Calculated properties

Formula & Space group & System & Functional & Remark & Substitution energy E$_{sub}$ [eV] \\
\hline
Sn$_{2}$GeSi$_{3}$N$_{8}$ & #5 & In-for-Si substitution (InSi) (site 1 of 2), substitution level 1/6 & PW91 & doubtful: it includes the strain energy of another functional's geometry & 4.25 \\
trigonal Te & - & substitutional As dopant (AsTe), substitution level 1/27 & r2SCAN+D3(BJ) & doubtful: it includes the strain energy of another functional's geometry & 0.32 \\
WMoSe$_{4}$ & #187 & Sb-for-Mo substitution (SbMo), 1-in-4 doping, with -1.6% equibiaxial strain parallel to (0001) & PET-OMat-S (machine-learned potential) & doubtful: it includes the strain energy of another functional's geometry & 5.01 \\
GaAlP$_{2}$ & #115 & Hg-for-Ga substitution (HgGa), substitution level 1/8 & DFT (PBEsol) & doubtful & 1.87 \\
InAu$_{2}$Bi & #187 & Cd-for-In substitution (CdIn), substitution level 1/8 & DFT (PBEsol) & doubtful & 0.06 \\
CdZn$_{3}$Se$_{4}$ & #215 & In-for-Cd substitution (InCd), substitution level 1/4 & SevenNet-l3i5 (machine-learned potential) & - & 0.02 \\
Ge3N4 & P31c & Al substituting for Ge (site 2 of 2), 1 in 12 & DFT (PBEsol) & - & -0.78 \\
BN & - & Zn substituting for B in a sheet, under +1.6% of biaxial strain in its plane, 1 in 16 & DFT (PBEsol) & - & 6.50 \\
PbSnSe$_{2}$ & #1 & Bi-for-Pb substitution (BiPb) (site 1 of 3), substitution level 1/6 & DFT (PBE) & doubtful: it includes the strain energy of another functional's geometry & 0.77 \\
ScIn$_{2}$GaO$_{6}$ & #146 & Sn-for-Ga substitution (SnGa), substitution level 1/4 & PET-OMat-S (machine-learned potential) & - & 0.91 \\
rutile SnO$_{2}$ & #136 & B-for-Sn substitution (BSn), substitution level 1/8 & PBEsol+D3(BJ) & doubtful: it includes the strain energy of another functional's geometry & 2.48 \\
AgLi$_{5}$AlSn & #160 & Pb-for-Ag substitution (PbAg), substitution level 1/4 & revTPSS & doubtful: it includes the strain energy of another functional's geometry & 0.40 \\